First-principles data

gaseous CrH (name: chromium monohydride) was studied in ωB97X-D3(BJ), where its Cr–H distance equals 1.672 Å.

gaseous CrH2 (name: chromium dihydride) was studied in ωB97X-D3(BJ), where its chromium–hydrogen distance (centre to ligand) equals 1.650 Å and its H-Cr-H bond angle equals 113 °.